cyclo-C(CH)CH(O)CHCCCH adsorbed on Ru(10-11) was studied in rev-vdW-DF2, where its net Bader charge on the adsorbate equals -1.48 e, its work function change on adsorption (one adsorbate per 0.93 nm²) equals -0.47 eV and its highest harmonic wavenumber of the adsorbate equals 3045 cm-1. Within transition-state theory on ωB97M(2)//PBE0-D3(BJ), the gas-phase reaction MoOCl4 + H2 → Mo(O)HCl3 + HCl (remark: not checked against measurements) is found to have a log10 of the rate per molecule in s⁻¹ under 100 Pa of the co-reactant (200 °C) of -10.7, a log10 of the rate per molecule in s⁻¹ under 100 Pa of the co-reactant (300 °C) of -8.1 and a log10 of the rate per molecule in s⁻¹ under 100 Pa of the co-reactant (400 °C) of -6.3. Interstitial zinc (Znᵢ) diffusion in hexagonal tantalum disilicide (TaSi₂) [P6₂22, #180] was studied in PBEsol on r²SCAN geometries (remark: not checked against measurements), where its migration barrier (along [100]) equals 0.80 eV, its migration barrier (in all three dimensions) equals 1.49 eV and its solution energy at the highest saddle (against bulk Zn) equals 4.74 eV. Within transition-state theory on r²SCAN-D4//PBE0-D3(BJ), the gas-phase reaction SnMe3(NHEt) → SnMe3(NH2) + C2H4 (remark: not checked against measurements) is found to have a log10 of the high-pressure rate constant in s⁻¹ (200 °C) of -13.8, a log10 of the high-pressure rate constant in s⁻¹ (300 °C) of -9.1 and a log10 of the high-pressure rate constant in s⁻¹ (400 °C) of -5.8. The band of the Si-O stretch of OH bonded to Si (mixed with the motion of the slab's own bonds; one mode per cell) at the reacting site after the step O-Hf(C5H5)(NMe2)2* → O-HfH(C5H5)(NMe2)* + MeN=CH2 (earlier: HfCp(NMe2)3 binds at O-H and loses NMe2 as HNMe2) on α-cristobalite SiO₂(101) surface with 4.9 single silanol groups per nm² (cell area 1.6 nm²) was studied in r²SCAN+rVV10 (remark: the product may have lower forms), where its mean length of the stretching bonds equals 1.628 Å, its Cartesian force constant between the bond's two atoms (along the bond) equals 26.2 eV/Å² and its share of the named motion in the band equals 70 %. the gas-phase dissociative electron attachment e⁻ + GeCl3(OPh) → GeCl3⁻ + OPh was studied in B2GP-PLYP-D3(BJ)//ωB97X-D3(BJ) (remark: not checked against measurements; spin-contaminated), where its thermochemical threshold energy at 0 K equals -0.70 eV. Within r²SCAN+rVV10//rev-vdW-DF2, IrF₆* → IrF₅* + F* on Al/Ir-terminated IrAl(110) (remark: this method puts whole depositions too far uphill; the surface itself rearranges) is found to have a reaction energy (each species adsorbed separately) of -1.87 eV. the SiCl₃SiClSiCl₃⁻ + Cl dissociation channel of electron attachment to an isolated Si₃Cl₈ molecule (parent molecule: octachlorotrisilane) was studied in B2GP-PLYP-D3(BJ)//ωB97X-D3(BJ) (remark: not checked against measurements), where its thermochemical threshold energy at 0 K equals 0.99 eV. Within HSE06 ΔSCF on r²SCAN+rVV10 geometries, a C atom (in C2H3O2; bonded to 2 O and C) of reacted acetic acid (split into C2H3O2 (on Zr) and H (on O)) on bare monoclinic ZrO2(-111) (coverage 0.75 per nm²) (remark: its lab check passed, but had no case like this; other products may be lower; less sure, as electrons probably drifted into a level that the hole pulls down) is found to have a core-level C 1s binding energy (from the vacuum level of the adsorbate-free surface, calibrated to one measured line) of 294.22 eV. the gas-phase ion-pair formation e⁻ + SiCl2(OMe2) → SiCl(OMe2)⁺ + Cl⁻ + e⁻ was studied in ωB97M-V//ωB97X-D3(BJ) (remark: not checked against measurements), where its thermochemical threshold energy at 0 K equals 6.65 eV. Within DD-RSH-CAM, Br on Si's site in diamond cubic Si [Fd-3m] is found to have a lowest stable charge of 0.00 e. the bond scission of adsorbed CH₂CHCH(CH₂)O that gives CH₂CH(O)CHCH* and H* on molybdenum (110) was studied in optB88-vdW//rev-vdW-DF2 (remark: the same calculation in rev-vdW-DF2 missed its lab check), where its activation barrier from the adsorbed reactant equals 0.48 eV. Magnesium incorporated on the silicon sublattice (Mg(Si)) in 4H-silicon carbide (4H polytype, charge -1, spin 1/2, on the quasi-cubic site of Si, about Cs symmetry, nucleus: C with 4 Si at 1.88 to 1.89 Å, 2.97 Å from the atom with the most spin, mean of 2 alike) was studied in r²SCAN on HSE06 geometries (remark: in a test radical the isotropic part was over 25% off the all-electron value), where its isotropic ¹³C hyperfine coupling a equals 3.26 MHz and its axial ¹³C hyperfine coupling b (A∥ = a + 2b) equals 1.77 MHz. Within rev-vdW-DF2 with HSE06 band edges, ruthenium at an interstitial site (Ruᵢ) in monoclinic arsenic telluride (using elemental reference phases for the atomic chemical potentials) (remark: a lower state may be missing; not checked against measurements) is found to have a formation energy with Fermi level in mid gap of 0.75 eV and a most stable charge with Fermi level in mid gap of 2 e. Within r²SCAN ΔSCF on r²SCAN+rVV10 geometries, a Si atom (bonded to O and 3 C) of intact adsorbed SiMe3(OMe) on a-Al₂O₃ with OH coverage of 7.2 nm⁻² (areal coverage of 0.90 per square nanometer) (remark: not checked against measurements; one small patch, and a learned potential made the glass; the surface is metastable, as it has a lower form) is found to have a core-level Si 2p3/2 binding-energy shift (relative to Si bonded to O and 3 C in gaseous SiMe3(OMe)) of 0.49 eV, an initial-state part of the Si 2p3/2 shift (relative to Si bonded to O and 3 C in gaseous SiMe3(OMe)) of 1.26 eV and a final-state (screening) part of the Si 2p3/2 shift (relative to Si bonded to O and 3 C in gaseous SiMe3(OMe)) of -0.77 eV. One Ar atom in a-Al₃O₃N was studied in r²SCAN+rVV10 (remark: not checked against measurements; a learned potential made the glass), where its solution energy at the lowest site (from the free gas, negative if bound, median over 5 cells) equals 1.94 eV and its solution energy at the lowest site with zero-point energy (from the free gas, negative if bound, median over 5 cells) equals 1.98 eV.